First-principles data

Crystal  Space group  Theory  Average volume per atom [A^3/atom]
MgSnO₂  P3m1  PBEsol  15.2